First-principles data

Formula  System  Method  Remark  C_Q (e²qQ/h) of ⁶⁷Zn [MHz]  Quadrupolar asymmetry parameter η_Q
amorphous GaZnO_x (Ga/Zn = 1/2)  Zn atom (with a share of the trapped electrons; neighbours O at 2.02, 2.12 and 2.18 Å; nearest metal Ga at 2.40 Å; 1.76 Å from the defect) at an O vacancy holding one H (charge -1; as H on metal; the missing O was bonded to 2 Ga and 1 Zn; nearest metals Zn at 1.8 Å, Ga at 1.9 Å, Ga at 2.1 Å, Zn at 2.7 Å and Ga at 3.4 Å)  HSE06 on r2SCAN geometries  such values missed their lab check; a learned potential made the glass; metals trap two of the electrons, and in HSE06 such forms are almost never as stable as charge +1  -25.0  0.50